With r²SCAN+rVV10, we obtain for the etch step (*C)3CH + CH3(g) → (*C)3C• + CH4(g) (CH3• taking H) on H-covered diamond(111) at 1 monolayer (H : top C = 1:1) (A_cell = 0.88 nm²) (remark: charges from the smooth valence density) a Bader charge of the reacting H atom at the transition state of 0.13 e.
With r²SCAN on r²SCAN+rVV10 geometries, we obtain for a B atom (in BCl2; bonded to 2 Cl, and to 2 O of the surface) of the adsorbed product of the step O-H* + BCl3 → O-BCl2* + HCl on hydroxylated wurtzite ZnO(10-10), with 3.0 terminal OH, 3.0 bridging OH and 3.0 H2O per nm² (coverage 0.75 per nm²) (remark: the product may have lower forms) a Bader charge of B (ground state) of 2.23 e, a Bader charge of B (with the core hole, counting its charge) of 1.33 e and an adsorbate's gain of Bader electrons with the core hole (which overstates the charge transfer) of 0.80.